DFT results

compound, space group, system, theory, lowest optical phonon at the zone centre (negative if imaginary) [cm⁻¹]
GaAl2As2Sb, P3m1, -, PET-OMAD-S (machine-learned potential), 50.22
Al3NP2, I-4m2, -, SevenNet-l3i5 (machine-learned potential), 134.8
SiSeH2, P4/mmm, -, DFT-PBEsol, -46.89
Mg2AsCl, P3m1, -2.4% biaxial strain in the (0001) plane, MACE-MPA-0+D3(BJ) (machine-learned potential), 85.33
alpha-copper indium selenide, -, "-3% [001] uniaxial strain, lateral dimensions fixed", MACE-MPA-0+D3(BJ) (machine-learned potential), 47.78
RuCuAl2, P4/mmm, -1% biaxial strain in the (100) plane, DFT-PBE, 138.6
PtAgCuAl, F-43m, -, EAM (force field), 113.3
Ga2AlPAs2, P3m1, "+1% biaxial strain in the (0001) plane, other dimensions held", DFT-PBE, 60.80
SnP3, R-3m, at 2 GPa, DFT-PBE, 69.15
TiTaC2, R-3m, -, DFT-PBEsol, 192.5
Hg2ZnSe3, I-4m2, -, DFT-PBE, -61.81
Au3Pd5Sn8, Pm, -, MACE-MPA-0 (machine-learned potential), 36.75